Computed values

AuLi₃Se₂ (R3̄c) | DFT-r2SCAN | ρ: 5.300 g cm⁻³ | avg. NN distance rNN: 2.547 Å | a-axis lattice constant: 7.013 Å | length of lattice vector c: 16.58 Å | average of the 6 shortest interatomic distances from the Li site: 2.745 Å
SnMo3S2Se6 (P3m1) | r²SCAN+D3(BJ) | ρ: 6.232 g cm⁻³ | avg. NN distance rNN: 2.540 Å | a-axis lattice constant: 3.358 Å | length of lattice vector c: 25.77 Å | average of the 6 shortest interatomic distances from the Sn site: 2.671 Å
TiZr3Ga2 (Fmm2) | DFT-r2SCAN | ρ: 6.587 g cm⁻³ | avg. NN distance rNN: 2.764 Å | a-axis lattice constant: 5.371 Å | b: 9.140 Å | length of lattice vector c: 9.469 Å | average of the 15 shortest interatomic distances from the Ti site: 3.208 Å
AsIMgSr (R3̄m) | r²SCAN+D3(BJ) | ρ: 4.114 g cm⁻³ | avg. NN distance rNN: 2.954 Å | a-axis lattice constant: 4.461 Å | average of the 4 shortest interatomic distances from the Mg site: 2.694 Å
Br₃GaNa (C2/m) | DFT-r2SCAN | ρ: 3.231 g cm⁻³ | avg. NN distance rNN: 2.504 Å | a-axis lattice constant: 12.98 Å | b: 7.608 Å | length of lattice vector c: 7.363 Å | β (conventional cell): 109.9 °
Tl2SnPbSe3 (Cm) | DFT-r2SCAN | ρ: 7.457 g cm⁻³ | avg. NN distance rNN: 2.856 Å | a-axis lattice constant: 14.41 Å | b: 4.312 Å | length of lattice vector c: 6.984 Å | β (conventional cell): 94.32 °
Sn (P2₁/m) | DFT-r2SCAN | ρ: 5.398 g cm⁻³ | avg. NN distance rNN: 2.831 Å | a-axis lattice constant: 7.396 Å | b: 4.669 Å | length of lattice vector c: 10.95 Å | β (conventional cell): 105.0 ° [measured: Sn (white tin, I41/amd): density = 7.29 g/cm³ (288 K)]
Ru2ZrGe (P4/mmm) | DFT-r2SCAN | ρ: 9.981 g cm⁻³ | avg. NN distance rNN: 2.707 Å | Ge–neighbour distance averaged over the 8 closest atoms: 2.707 Å | Zr–neighbour distance averaged over the 8 closest atoms: 2.707 Å
ordered Mg₀.₂₅Hg₀.₇₅O (I4/mmm) | DFT-r2SCAN | ρ: 10.54 g cm⁻³ | avg. NN distance rNN: 2.213 Å | a-axis lattice constant: 4.561 Å | average of the 6 shortest interatomic distances from the Hg site: 2.483 Å
Br₄ClIIn₄Rb₂ (Cmmm) | DFT-r2SCAN | ρ: 3.953 g cm⁻³ | avg. NN distance rNN: 3.280 Å | a-axis lattice constant: 6.804 Å | b: 20.19 Å | length of lattice vector c: 6.804 Å | Cl–neighbour distance averaged over the 6 closest atoms: 3.366 Å
Ga₂Zr (P6/mmm) | DFT-r2SCAN | ρ: 7.220 g cm⁻³ | avg. NN distance rNN: 2.570 Å | a-axis lattice constant: 4.088 Å | length of lattice vector c: 3.666 Å | average of the 3 shortest interatomic distances from the Ga site: 2.360 Å
S₂SnZn (C2/m) | DFT-r2SCAN | ρ: 4.968 g cm⁻³ | avg. NN distance rNN: 2.594 Å | a-axis lattice constant: 12.60 Å | b: 3.803 Å | length of lattice vector c: 7.034 Å | β (conventional cell): 99.96 °